Simulation summary

crystal; symmetry; case; functional; result
CrY2CaO6; No. 148; at 12 GPa; LAK; magnetic moment per atom 0.20 μB per atom
Ti2ZrHfSi4; No. 47; -; r²SCAN; maximum first-shell Hf–neighbour separation r_max 2.931 Å